[RPBE//r2SCAN+rVV10] AlN(0001), with three F for every four top Al atoms, after replacing 3.0 N per nm² by 3 F each, removal of one surface atom as AlF3(g), 1.00 nm² cell (remark: not checked against measurements; a rebuilt layer, which a real surface needn't reach; an upper bound; the polar slab has an unscreened field): ΔE_removal at the most favorable site found, with any ligands drawn from the surface = 1.14 eV
[HSE06 on r2SCAN geometries] amorphous gallium zinc oxide with an atomic Ga:Zn ratio of 1:1, Zn atom (bonded to 4 O at 1.87 to 2.21 Å), pristine, quenched model 7 (remark: such values missed their lab check; a learned potential made the glass): C_Q(⁶⁷Zn) = 34.6 MHz